Simulation summary

Q: What does r2SCAN+rVV10 give for the (012) (N$_2$O)(SO$_2$F$_2$)$_3$ surface (P1)?
A: The surface energy is 0.1 J/m2.

Q: What does r2SCAN+rVV10 give for MgInGaS4 (P4122)?
A: The volume per atom is 20 A^3/atom.

Q: What does r2SCAN give for AgZnTe$_2$ (I$\bar{4}$2d)?
A: The net spin moment is 0.0 μ_B/atom.

Task: estimate the r2SCAN+rVV10 result for double perovskite La$_2$MgPtO$_6$.
Answer: theoretical bandgap 2.6 eV

Task: estimate the r2SCAN result for GdRu$_{15}$RhGe$_{15}$ (R3) (remark: the magnetic order is undecided).
Answer: maximum on-site magnetic moment 6.98 μ_B, spontaneous magnetization 0.18 T and energy gain of the FM state over the most stable alternative spin configuration 2 meV per magnetic atom

Q: What does r2SCAN give for Mo4PdAu (P2/m)?
A: The E$_f$ is 0.0 eV per atom.

Q: What does r2SCAN+rVV10 give for the (13-4) surface of Ca12Mg6Sb4As2S9 (C2/m)?
A: The surface energy is 0.7 J/m2.

Task: estimate the r2SCAN result for KSc$_4$GeS$_4$ (R$\bar{3}$m).
Answer: B$_0$ 71 GPa